We ran r2SCAN on Cr₉W₄ (space group R-3m) and found that its average Bader charge of W is -0.16 e and its average Bader charge of Cr is 0.07 e.
We ran r2SCAN on GeNi₆Pt₅ (space group Immm) and found that its average Bader charge of Ni is 0.34 e, its average Bader charge of Pt is -0.50 e and its average Bader charge of Ge is 0.46 e.
We ran r2SCAN on N₆OOs₂Sr₆ (space group R-3) and found that its average Bader charge of Sr is 1.47 e, its average Bader charge of Os is 0.86 e, its average Bader charge of O is -1.50 e and its average Bader charge of N is -1.47 e.
When Ca₂S₃Y (space group Immm) is calculated with r2SCAN, the average Bader charge of Ca is 1.45 e, the average Bader charge of Y is 1.86 e and the average Bader charge of S is -1.59 e.
We ran r2SCAN on Al₄Au₃Zr₂ (space group Cmce) and found that its average Bader charge of Zr is 1.33 e, its average Bader charge of Au is -2.60 e and its average Bader charge of Al is 1.29 e.
When Ga₂Ni₂Sr (space group I4/mmm) is calculated with r2SCAN, the average Bader charge of Sr is 1.38 e, the average Bader charge of Ni is -0.46 e and the average Bader charge of Ga is -0.23 e.
When Mg3MnTa2N6 (space group C2/m) is calculated with r2SCAN, the average Bader charge of Mg is 1.73 e, the average Bader charge of Mn is 1.37 e, the average Bader charge of Ta is 2.56 e and the average Bader charge of N is -1.94 e.
We ran r2SCAN+rVV10 on GeS₂ (germanium disulfide) (space group Ibam) and found that its average Bader charge of Ge is 1.44 e and its average Bader charge of S is -0.72 e.